Computed values

Crystal & System & Theory & Remark & Result \\
\hline
w-AlN:Gd with Gd at 25% of cation sites & zero stress, one Al36Gd12N48 SQS supercell, coherent switching path through the planar layered-hexagonal structure & r2SCAN+rVV10 & not checked against measurements & polarization switching barrier 277.4 meV per formula unit; ΔE between final and initial polarization states, E_final − E_initial, with dopants kept on their original sites 12.2 meV per formula unit \\
polar orthorhombic (Pca21) Hf0.5Zr0.5O2 with Nd on 12.5% of the cation sites and compensating vacancies on 3.12% of the O sites & stress-free, one quasi-random Hf14Zr14Nd4O62 cell, lowest unconstrained path found for polarization reversal in 32 formula units & r2SCAN+rVV10 & not checked against measurements & polarization switching barrier 62.6 meV per formula unit \\
polar o-phase (Pca21) HfO2 containing uncompensated O vacancies at a site concentration of 4.69% & Hf32O61 simulation cell under stress-free conditions, homogeneous 180° switching through the Pbcm structure with oxygen crossing the metal-atom planes & PBEsol & not checked against measurements & polarization switching barrier 130.9 meV per formula unit; ΔE between final and initial polarization states, E_final − E_initial, with dopants kept on their original sites 0.1 meV per formula unit; spontaneous polarization P_s (half the switched charge along c) 65.7 μC/cm² \\
polar orthorhombic (Pca21) ZrO2 with Sr on 3.12% of the cation sites and compensating vacancies on 1.56% of the O sites & (111) film at 0% biaxial strain, one quasi-random Zr31SrO63 cell, uniform polarization reversal through the tetragonal structure & r2SCAN & not checked against measurements & polarization switching barrier 37.8 meV per formula unit; ΔE between final and initial polarization states, E_final − E_initial, with dopants kept on their original sites 24.4 meV per formula unit; spontaneous polarization P_s (half the switched charge along c) 46.5 μC/cm² \\
polar orthorhombic (Pca21) ZrO2 with Gd on 6.25% of the cation sites and compensating vacancies on 1.56% of the O sites & (111) film at -1% biaxial strain, one quasi-random Zr30Gd2O63 cell, uniform polarization reversal with oxygen crossing the cation planes, through Pbcm & LDA & not checked against measurements & polarization switching barrier 141.6 meV per formula unit; ΔE between final and initial polarization states, E_final − E_initial, with dopants kept on their original sites 23.1 meV per formula unit; spontaneous polarization P_s (half the switched charge along c) 72.3 μC/cm² \\
polar orthorhombic (Pca2_1) Hf0.5Zr0.5O2, Gd on 12.5% of cation sites, Ti on 6.25% of cation sites, compensating O vacancies on 3.12% of O sites & stress-free, one Hf13Zr13Gd4Ti2O62 SQS, most favourable unconstrained ferroelectric reversal path identified in a cell of 32 f.u. & PBEsol & not checked against measurements; the polar phase is strongly distorted & polarization switching barrier 57.6 meV per formula unit \\
polar orthorhombic HfO2 (space group 29) with cation-site Mg at 3.12% and compensating O vacancies on 1.56% of the O sublattice & (001) film, -1% biaxial strain, Hf31MgO63 SQS cell, homogeneous polarization switching via the tetragonal phase & LDA & not checked against measurements & polarization switching barrier 63.7 meV per formula unit; ΔE between final and initial polarization states, E_final − E_initial, with dopants kept on their original sites 9.9 meV per formula unit; spontaneous polarization P_s (half the switched charge along c) 55.3 μC/cm² \\
polar orthorhombic ZrO2 (space group 29) with cation-site Sc at 6.25% and compensating O vacancies on 1.56% of the O sublattice & (111) film, +1% biaxial strain, Zr30Sc2O63 SQS cell, homogeneous polarization switching via the tetragonal phase & r2SCAN & not checked against measurements & polarization switching barrier 28.7 meV per formula unit; ΔE between final and initial polarization states, E_final − E_initial, with dopants kept on their original sites 6.1 meV per formula unit; spontaneous polarization P_s (half the switched charge along c) 45.2 μC/cm² \\
polar orthorhombic ZrO2 (space group 29) with cation-site Mg at 9.38% and compensating O vacancies on 4.69% of the O sublattice & σ = 0, Zr29Mg3O61 SQS (one configuration), homogeneous P reversal through Pbcm, O anions traversing the metal planes & r2SCAN+rVV10 & not checked against measurements; a more distorted form of the stress-free polar phase is lower & polarization switching barrier 142.1 meV per formula unit; ΔE between final and initial polarization states, E_final − E_initial, with dopants kept on their original sites 32.3 meV per formula unit; spontaneous polarization P_s (half the switched charge along c) 73.0 μC/cm² \\
polar orthorhombic ZrO2 (space group 29) with cation-site Ca at 3.12% and compensating O vacancies on 1.56% of the O sublattice & (001) layer, -2% biaxial strain, one quasi-random Zr31CaO63 structure, lowest polarization-inversion path found with no constraint on the path, 32 formula units & PBEsol & not checked against measurements & polarization switching barrier 24.0 meV per formula unit \\
polar orthorhombic ZrO2 (space group 29) with cation-site Ba at 3.12% and compensating O vacancies on 1.56% of the O sublattice & (111) layer under equibiaxial strain of +1%, one Zr31BaO63 special quasi-random cell, domain-wall-free switching with interchange of spacer and polar sublayers & r2SCAN & not checked against measurements & polarization switching barrier 46.6 meV per formula unit; ΔE between final and initial polarization states, E_final − E_initial, with dopants kept on their original sites 21.9 meV per formula unit; spontaneous polarization P_s (half the switched charge along c) 44.5 μC/cm² \\
w-ZnO:Mg with Mg at 50% of cation sites & (0001) layer, +1% biaxial strain, one quasi-random Zn24Mg24O48 structure, lowest polarization-inversion path found with no constraint on the path, 48 formula units & HSE06 on r2SCAN+rVV10 geometries & not checked against measurements & polarization switching barrier 48.5 meV per formula unit \\
polar orthorhombic HfO2 (space group 29) with cation-site Ba at 3.12% and compensating O vacancies on 1.56% of the O sublattice & (001) layer under equibiaxial strain of -2%, one Hf31BaO63 special quasi-random cell, domain-wall-free switching with interchange of spacer and polar sublayers & HSE06 on r2SCAN+rVV10 geometries & not checked against measurements & polarization switching barrier 92.0 meV per formula unit \\
polar orthorhombic (Pca21) ZrO2 with Ce on 6.25% of the cation sites & zero stress, single Zr30Ce2O64 SQS, homogeneous polarization switching via the tetragonal phase & r2SCAN+rVV10 & not checked against measurements & polarization switching barrier 33.1 meV per formula unit; ΔE between final and initial polarization states, E_final − E_initial, with dopants kept on their original sites 2.7 meV per formula unit; spontaneous polarization P_s (half the switched charge along c) 51.0 μC/cm² \\
w-Al0.67Sc0.33N:Ga with Ga at 16.7% of cation sites & (0001) layer, -2% biaxial strain, one quasi-random Al24Sc16Ga8N48 structure, lowest polarization-inversion path found with no constraint on the path, 48 formula units & LDA & not checked against measurements & polarization switching barrier 78.7 meV per formula unit \\
AlN (wurtzite), Zn content 25% and Ta content 12.5% of cation sites & stress-free, one Al30Zn12Ta6N48 SQS, most favourable unconstrained ferroelectric reversal path identified in a cell of 48 f.u. & HSE06 on r2SCAN+rVV10 geometries & not checked against measurements & polarization switching barrier 66.0 meV per formula unit \\
polar o-HfO2 with 6.25% of the cations replaced by Y, placed by filling adjacent cation planes normal to its b axis in turn, and 1.56% of the O sites vacant for compensation & stress: 0, cell: Hf30Y2O63, polarization reversal path: lowest found without constraints, formula units switched: 32 & r2SCAN+rVV10 & not checked against measurements & polarization switching barrier 52.7 meV per formula unit \\
polar orthorhombic ZrO2 (space group 29) with cation-site Y at 6.25% and compensating O vacancies on 1.56% of the O sublattice & (001) layer, +1% biaxial strain, one quasi-random Zr30Y2O63 structure, lowest polarization-inversion path found with no constraint on the path, 32 formula units & r2SCAN+rVV10 & not checked against measurements & polarization switching barrier 21.0 meV per formula unit \\
polar orthorhombic ZrO2 (space group 29) with cation-site Dy at 6.25% and compensating O vacancies on 1.56% of the O sublattice & zero stress, single Zr30Dy2O63 SQS, homogeneous polarization switching via the tetragonal phase & PBEsol & not checked against measurements & polarization switching barrier 30.8 meV per formula unit; ΔE between final and initial polarization states, E_final − E_initial, with dopants kept on their original sites 14.2 meV per formula unit; spontaneous polarization P_s (half the switched charge along c) 48.8 μC/cm² \\
polar orthorhombic Hf0.5Zr0.5O2 (space group 29) with cation-site Y at 6.25% and compensating O vacancies on 1.56% of the O sublattice & (001) layer, -2% biaxial strain, one quasi-random Hf15Zr15Y2O63 structure, lowest polarization-inversion path found with no constraint on the path, 32 formula units & HSE06 on r2SCAN+rVV10 geometries & not checked against measurements; the path passes a structure below both polar states & polarization switching barrier 31.4 meV per formula unit \\
polar Pca2₁ phase of Hf0.5Zr0.5O2 with 6.25 cat.% Ca and 12.5 cat.% Nb & zero external stress, one special quasi-random Hf13Zr13Nb4Ca2O64 cell, domain-wall-free switching with interchange of the spacer and polar layers & PBEsol & not checked against measurements & polarization switching barrier 48.8 meV per formula unit; ΔE between final and initial polarization states, E_final − E_initial, with dopants kept on their original sites 4.7 meV per formula unit; spontaneous polarization P_s (half the switched charge along c) 54.4 μC/cm² \\
polar orthorhombic (Pca21) HfO2 with Zr on 75% of the cation sites & zero stress, single Zr24Hf8O64 SQS, homogeneous polarization switching via the tetragonal phase & PBEsol & not checked against measurements & polarization switching barrier 49.9 meV per formula unit; ΔE between final and initial polarization states, E_final − E_initial, with dopants kept on their original sites 0.0 meV per formula unit; spontaneous polarization P_s (half the switched charge along c) 54.5 μC/cm² \\
wurtzite GaN with Y on 4.17% of the cation sites & stress-free, one quasi-random Ga46Y2N48 cell, lowest unconstrained path found for polarization reversal in 48 formula units & r2SCAN & not checked against measurements & polarization switching barrier 105.7 meV per formula unit \\
w-AlN:Yb with Yb at 8.33% of cation sites & stress-free, one Al44Yb4N48 SQS, most favourable unconstrained ferroelectric reversal path identified in a cell of 48 f.u. & PBEsol & not checked against measurements & polarization switching barrier 74.3 meV per formula unit \\